DFT results

Within PBEsol, the yttrium indium sulfide Y₃InS₆ (#146) is found to have a direction-averaged hole mass mh (harmonic mean) of 0.651 m0, a Hill-averaged shear modulus GH of 22.97 GPa, an E_VRH of 62.60 GPa, an elastic constant C11 of 112.4 GPa and an elastic constant C12 of 70.06 GPa.
the yttrium indium gallium nitride Y₂In₂GaN₅ (#166) was studied in HSE06, where its calculated bandgap energy equals 2.3 eV.
Within PBEsol, LaY2Cu (P4mm) (remark: doubtful) is found to have an average Fermi velocity of 2.600 10⁵ m/s.
intermetallic La₄Mg₃Ga (#166) (1 GPa) was studied in PBEsol (remark: without LO-TO splitting), where its highest-frequency Γ mode without LO–TO splitting equals 216 cm⁻¹.
Within r2SCAN, ordered In₀.₅Ga₀.₅As₀.₂₅P₀.₇₅ (#156) is found to have a formation energy of -0.4 eV per atom.
Within PET-MAD-S 1.6 (machine-learned potential), Ga₂AlBAs₄ (#160) is found to have a formation energy of -0.3 eV per atom.
the strontium lead sulfide SrPb₃S₄ (#166) (uniaxial strain ε = -1% along [11̄00]) was studied in r2SCAN+rVV10, where its elastic strain energy equals 0.538 meV atom⁻¹ and its longitudinal stress in uniaxial tension (+) or compression (−) equals -0.643 GPa.
W₂Si₃C₅ (#156) was studied in r2SCAN, where its atomic volume equals 11 Å3/atom.
Within r2SCAN, intermetallic CdCuZn₂ (#123) (lattice fixed to that of AgCuZn₂) is found to have an average nearest-neighbor distance ⟨dNN⟩ of 2.563 Å and an average nearest-neighbor distance at the 14-coordinate Cd site of 2.893 Å.
ordered MgZn₀.₅Cd₀.₅SnO₄ (#44) was studied in r2SCAN+D3(BJ)-ATM (remark: doubtful), where its direction-averaged hole mass mh (harmonic mean) equals 1.832 m0.
Within HSE06, intermetallic Hf₄W (#87) is found to have an atomic volume of 21 Å3/atom.
Ca₂MgNBi (#123) was studied in r2SCAN, where its Hill-averaged shear modulus GH equals 53.86 GPa, its E_VRH equals 126.7 GPa, its highest Gamma-point phonon wavenumber of the calculated cell equals 415.5 cm⁻¹, its Poisson's ratio from the Hill-averaged bulk and shear moduli equals 0.176, its polycrystalline P-wave velocity equals 5.178 km/s and its transverse elastic wave velocity in the polycrystal equals 3.247 km/s.
Within PBEsol on HSE06 bands + SOC, the potassium silver telluride KAgTe (#187) is found to have a one-third of the trace of the electron mobility tensor at room temperature of 475.0 cm2/V·s, an in-plane (basal) electron mobility at room temperature of 627.9 cm2/V·s, a μe along c at room temperature of 169.2 cm2/V·s, a μp at room temperature (isotropic average) of 103.7 cm2/V·s, a basal-plane hole mobility at room temperature of 147.2 cm2/V·s and a 300 K hole mobility along the crystallographic c axis of 16.59 cm2/V·s.
the tungsten palladium silicide W₄PdSi₅ (#123) was studied in PBEsol, where its calculated bandgap energy equals 0.0 eV.
Within PBEsol+DMFT, intermetallic TiCo₂Pt (#123) (-2.25% biaxial strain parallel to (001), zero out-of-plane strain) is found to have a maximum dynamically screened moment of a d shell in the paramagnetic state of 0.363 Bohr magnetons, a maximum short-time (τ = 0) d-shell moment of 1.594 Bohr magnetons and a quasiparticle mass enhancement 1/Z of 1.638.
Within PBEsol, KAlS2 (I-4m2) is found to have a bulk modulus B of 44 GPa.
the titanium zinc silicide TiZn₂Si (#123) (+2% equibiaxial strain in (001)) was studied in MACE-MPA-0 (machine-learned potential), where its atomic volume equals 15 Å3/atom.
Within PET-OMAD-S (machine-learned potential), Al₃P₂As (#44) (+1.6% biaxial strain parallel to (001), zero out-of-plane strain) is found to have an elastic strain energy of 5.705 meV atom⁻¹ and a mean in-plane stress σ∥ (positive = tensile) of 2.605 GPa.
Within r2SCAN, In₂GaAsSb₂ (#115) (8 GPa) (remark: without LO-TO splitting) is found to have a highest-frequency Γ mode without LO–TO splitting of 249 cm⁻¹.
RbPN2 (Fd-3m) was studied in RPA@r2SCAN, where its formation energy equals -0.5 eV per atom.
intermetallic HfAuCu (#129) was studied in PET-OMat-S (machine-learned potential), where its formation energy equals -0.4 eV per atom.
Within r2SCAN+D3(BJ), Ga2SnSi3O11 (P1) is found to have a minimum optical phonon frequency ω_min at the Γ point (imaginary modes negative) of 61.90 cm⁻¹.
the titanium gallium nitride Ti₂GaN (#166) was studied in LDA, where its atomic volume equals 12 Å3/atom.
ordered Ta₀.₅Nb₀.₅Mo (#225) was studied in rMS-RPBEl, where its formation energy equals -0.2 eV per atom.